First-principles data

compound & space group & system & method & ionization potential (IP) [eV] \\
\hline
diamond cubic elemental tin(110) surface & - & H-passivated thin film, t = 11.5 Å & LDA & 4.44 \\
Ga5P2As2Sb & R3m & (11-20) surface, 8.1 Å film & PBE & 4.95 \\
ordered AlAs0.5P0.5(11-20) surface & P3m1 & 3.9 Å slab & PBE & 6.00 \\
ordered MgS0.6Se0.4(010) surface & Cm & 6.1 Å slab & PBEsol & 5.96 \\
KO3Br & R3m & (11-20) surface, 5.9 Å film & PBE+D4 & 6.55 \\
α-V2O5 & Pmmn & (010) surface, 11.7 Å film & r²SCAN & 6.90 \\
ordered Hf0.5Ti0.5O2(001) surface & P-421m & 18.5 Å slab & revPBE & 4.85 \\
ordered CdS0.4Se0.2Te0.4(11-20) surface & R3m & 6.5 Å slab & PBEsol & 5.52 \\
beta-trisilicon tetranitride(0001) surface & P63/m & 4.4 Å slab & HSE06 & 6.62 \\
CuAlTe2 (copper aluminium ditelluride) & I-42d & (110)-oriented surface, 4.2 Å slab & PBE+D3(BJ) & 5.40 \\
ordered PbS0.5Se0.5(11-20) surface & R-3m & 8.6 Å slab & r2SCAN+rVV10 & 4.92 \\
ordered PtS0.5SeTe0.5(010) surface & Cm & 3.8 Å slab & PBE & 4.85 \\